Formula & Space group & Method & Result \\
\hline
Ca-Pd-Bi compound CaPd5Bi2 & I4/mmm & r²SCAN & density of states at the Fermi energy 0.45 per eV per atom \\
Ca-Ni-Zn compound CaNi2Zn5 & Immm & r²SCAN & R at λ = 450 nm 61 %; R at λ = 550 nm 60 %; R at λ = 633 nm 69 %; R at λ = 650 nm 71 % \\